Calculated properties

Task: estimate the ωB97M-V//ωB97X-D3(BJ) result for gaseous Cu(OMe)2 (name: dimethoxocopper) (remark: spin-contaminated).
Answer: O 2p character of the vertically ionized orbital 72 %, Cu 3d character of the vertically ionized orbital 14 %, H 1s character of the vertically ionized orbital 10 % and √⟨r²⟩ of the orbital emptied upon vertical ionization 1.4 Å

Task: estimate the rev-vdW-DF2 result for CHOH adsorbed on Cu(111).
Answer: net charge of the adsorbed species by Bader analysis -0.17 e, work function change upon adsorption at one adsorbate per 0.9 nm² -0.11 eV and ω_max of the adsorbate (harmonic) 3393 1/cm

Task: estimate the r2SCAN+rVV10 result for the reaction SiHCl* → Si* + HCl(g) (elimination from an adsorbed fragment; the group's Cl leaves with one of its own H atoms) bridging the two atoms of one dimer (Ge and Ge) on otherwise clean Si(001)-(2×1) with a Ge top layer (2.36 nm² cell).
Answer: zero-point correction to the activation barrier -0.06 eV and ΔE_ZPE of the reaction, with the products at infinite separation -0.08 eV

Task: estimate the DFT (r2SCAN) result for an In atom (bonded to 5 O; 2.33 Å from the defect) at an O vacancy holding one H (charge +1; as H on metal; the missing O was bonded to 3 In; nearest metals In at 2.0 Å, In at 2.1 Å, In at 2.3 Å, Zn at 3.1 Å and In at 3.1 Å) in amorphous InGaZnO4 (remark: not checked against measurements; a learned potential made the glass; without the cell's charged background, about 0.2 eV higher per unit of positive charge; with the core hole its sign may differ).
Answer: initial-state In 1s core-level binding energy shift relative to the In average in the defect-free film 0.03 eV and initial-state In 1s core-level binding energy shift relative to the same atom in the defect-free structure 0.57 eV

Q: What does DD-PBE0 give for N on O's site in amorphous In-Zn oxide (In:Zn = 1:1) (at an O site originally bonded to In at 2.08 Å, In at 2.12 Å, In at 2.15 Å) (remark: a learned potential made the glass; not checked against measurements, and a related check on crystals missed; a single hole may be bound too weakly; one site in one model; may include the glass's own relaxation; includes a lasting rearrangement of the glass)?
A: The defect correlation energy U_eff is 1.10 eV.

Q: What does transition-state theory on HSE06-D3(BJ)//r2SCAN+rVV10 give for the reaction CH3* → CH2* + H* (decomposition of an adsorbed fragment; the group's H moves to a surface C atom that is bonded to its site) at two bonded surface atoms (Si-CH3 and bare C) on otherwise H-covered 4H-SiC(11-20) (1.07 nm² cell) (remark: r2SCAN+rVV10 missed its lab check on barriers)?
A: The log10(k/s⁻¹) at 1100 °C is 6.5, the log10(k/s⁻¹) at 1350 °C is 7.5 and the log10(k/s⁻¹) at 1600 °C is 8.3.

Q: What does RPBE give for a germanium-on-silicon substitution next to a silicon vacancy in MnP-type NiSi (in the lowest form on its migration path) (remark: a rival form or path lies close; not checked against measurements)?
A: The minimum principal component of the elastic dipole tensor (positive = expansive) is -5.9 eV, the median of the three elastic dipole tensor eigenvalues (positive when the crystal tends to expand) is -2.9 eV and the largest principal value of the elastic dipole tensor (positive for lattice expansion) is 2.9 eV.

Task: estimate the r2SCAN ΔSCF on r2SCAN+rVV10 geometries result for a C atom (in C10H31N5Ta; bonded to 3 H and N; one of 10 alike) of reacted Ta(NMe2)5 (turned into C10H31N5Ta (with H from the slab, on O)) on (101) surface of α-cristobalite SiO2 with a single-silanol density of 4.9 nm⁻² (coverage 0.61 per nm²) (remark: not checked against measurements; other products may be lower).
Answer: core-level C 1s binding-energy shift (relative to C bonded to 3 H and N in gaseous Ta(NMe2)5) -0.03 eV, initial-state part of the C 1s shift (relative to C bonded to 3 H and N in gaseous Ta(NMe2)5) 0.55 eV and final-state (screening) part of the C 1s shift (relative to C bonded to 3 H and N in gaseous Ta(NMe2)5) -0.58 eV

Task: estimate the LC-ωPBE-D3(BJ)/SMD//B3LYP-D4 result for the solution-phase reaction H2O2 + GeH2F(GeH3) → H2O + GeHF(OH)(GeH3) (solvent: water) (undissociated molecules at 1 mol/L in pure water, no explicit solvent) (remark: checked against only a few measurements).
Answer: ΔG_rxn at 25 °C -376.3 kJ/mol

Q: What does optB88-vdW//r2SCAN+rVV10 give for the reaction Hf(NMe2)4 → C8H23HfN4* + H* (by C-H scission; Hf(NMe2)4 = tetrakis(dimethylamido)hafnium) on bare WC(0001), ending in W (0.88 nm² cell) (remark: not checked against measurements)?
A: The energy of the adsorbed products relative to the separated reactants is -4.85 eV.

Task: estimate the LAK + Landauer transport result for interstitial H at the asymmetric 70° grain boundary (10 -6 -4 1)/(8 -6 -2 -9) in hcp Ru (site ranked 1 of 112 from the most stable by a learned potential, 0.99 solute atoms per nm²) (remark: the same calculation in r2SCAN missed its lab check on pure metals' clean boundaries).
Answer: additional specific resistance due to the solute 0.011 fΩ m², resistance-area product 0.776 fΩ m², mean electron reflection probability for incidence from the (10 -6 -4 1) grain 52.2 %, mean electron reflection probability for incidence from the (8 -6 -2 -9) grain 57.9 % and conductance per area from the Landauer formula 0.7098 ×10¹⁵ S/m²

Task: estimate the DFT (r2SCAN) result for the Σ29 (730)[001] symmetric tilt grain boundary in fcc Al (remark: this method missed its lab check).
Answer: grain boundary energy per unit area 0.713 J/m² and interfacial excess volume per unit area 0.48 Å

Task: estimate the RPBE on rescaled rev-vdW-DF2 geometries result for O in place of one Ti atom 5.1 Å below the Si/Ti-terminated Ti5Si3(0001) surface (O relaxes off the site) (remark: the same calculation in rev-vdW-DF2 missed its lab check on pure metals; metastable, as the impurity lies lower away from the site).
Answer: E_sub (O from H2O(g) − H2(g), Ti to Ti(s)) 0.72 eV

Task: estimate the B2GP-PLYP-D3(BJ)//ωB97X-D3(BJ) result for gaseous ReOCl⁻ (doublet, anion of: chlorooxorhenium).
Answer: relative electronic energy of the quartet state (doublet = 0) 0.44 eV

Q: What does r2SCAN on r2SCAN+rVV10 geometries give for a surface Si atom (bonded to 3 Si, and to Cl of the adsorbate; 0.3 Å below the adsorbate-free surface's top heavy atom; one of 2 alike) beside reacted NbCl5 (split into Cl2Nb (on Si) and 3 × Cl (on Si)) on clean Si(100)-p(2×2) with buckled dimers (coverage 0.85 per nm²) (remark: other products may be lower)?
A: The ground-state Bader charge of Si is 0.60 e, the q_Bader(Si) with the core hole (hole charge included) is -0.50 e and the range of initial-state Si 2p3/2 core-level shifts among like atoms (max − min) is 0.22 eV.

Q: What does r2SCAN+rVV10//rev-vdW-DF2 give for CH3C(C)CCH3 adsorption on Ru/Si-terminated CsCl-type RuSi(110) (remark: the same calculation in rev-vdW-DF2 missed its lab check)?
A: The formation energy ΔE_f with respect to gaseous CH4 and H2 is 5.33 eV.

Q: What does HSE06 on r2SCAN geometries give for an O atom (bonded to 1 In and 2 Ga; 2.36 Å from the defect) at interstitial H (charge +1; as a hydroxyl; nearest metals In at 2.4 Å, Ga at 2.5 Å, In at 2.6 Å, Ga at 3.0 Å and Ga at 3.4 Å) in non-crystalline In-Ga oxide of metal composition In:Ga = 1:5 (remark: such values missed their lab check; a learned potential made the glass)?
A: The ¹⁷O NMR quadrupolar coupling parameter C_Q is 5.68 MHz.

Task: estimate the transition-state theory on rev-vdW-DF2//r2SCAN+rVV10 result for trichloro(cyclopentadienyl)hafnium adsorbed on a full inhibitor layer of (dimethylamino)trimethylsilane (bound by SiMe3(NMe2) + H* → SiC3H9* + C2H7N; 2.5 per nm²), less one molecule per cell, on amorphous HfO2 with 6.7 OH per 100 Å² of surface (1.19 nm² cell, gas at 10 Pa) (remark: not checked against measurements; one patch of a glass that a learned potential made; with estimated vibrations).
Answer: log10 of the equilibrium fractional coverage of the molecular (non-dissociated) precursor state at 250 °C, ignoring its reactions -6.4

Task: estimate the RPBE on r2SCAN geometries result for a single interstitial Sb atom in a-Zr61Ni39 (relaxed from the largest voids, mean over sites) (remark: the same calculation in r2SCAN missed its lab check; a learned potential made the glass; single hops understate the barrier to diffusion).
Answer: lowest single-hop migration barrier 1.15 eV

Task: estimate the optB86b-vdW on r2SCAN geometries result for germanium at an interstitial site in TaSi2 [P6_222] (remark: not checked against measurements; it pushes an atom of Si off its site).
Answer: heat of solution of Ge from bulk germanium 4.50 eV

Q: What does RPBE on r2SCAN geometries give for Li-for-Ta substitution in amorphous Ta4N5 (mean over sites) (remark: not checked against measurements; a learned potential made the glass; only 1 site gave a value; sites were chosen for an easy hop of the host's atom)?
A: The migration energy for exchange with a neighbouring Ta vacancy is 0.28 eV and the ΔE_a vs Ta self-diffusion, vacancy hop (barrier difference − binding) is -0.43 eV.

Task: estimate the ωB97X-D3(BJ) result for gaseous Rh(cyclo[C(CH2)CHCHCHCH])(chd) (chd: 1,3-cyclohexadiene).
Answer: electric dipole moment 0.51 D

Task: estimate the RPBE//rev-vdW-DF2 result for Hf(N(CH3)2) adsorbed on Si-terminated HfSi(210) (axes b < c < a) (remark: the same calculation in rev-vdW-DF2 missed its lab check).
Answer: formation energy ΔE_f with respect to solid hafnium and gaseous CH4, NH3 and H2 2.58 eV

Q: What does DFT-PBEsol give for SrHfO3 perovskite with 2 Nb on Hf sites and 1 strontium vacancy per 8 f.u. (lowest arrangement found, stress-free, space group P1, pseudocubic axes a ≤ b ≤ c, single domain at 0 K and fixed strain) (remark: the same calculation in r2SCAN+rVV10 missed its lab check; the cell is polar, so this may be a frozen ferroelectric's response)?
A: The average static permittivity ⟨ε_s⟩ is 45.5, the static ε_r (E ∥ a) is 45.9, the static dielectric tensor component ε_bb is 47.1 and the static dielectric constant along c is 43.5.